First-principles data

Pd3GeAs (Pmc2_1) by DFT-r2SCAN → density of states at the Fermi energy 0.36 per eV per atom